Computed values

potassium hexaiodorhenate (space group P2$_1$/c), for T = 300 K by r2SCAN+rVV10 => Λ$_{median}$ of heat-carrying phonons 12 nm, median v$_g$ of heat-carrying phonons 1.1 km/s, median heat-carrier lifetime 9.7 ps